Simulation summary

Mg2AsP7 in P1, #1 by SCAN+rVV10 (remark: doubtful: it includes the strain energy of another functional's geometry) → formation energy referenced to the P21/c phases of MgP4 and MgAs4 12.81 meV per atom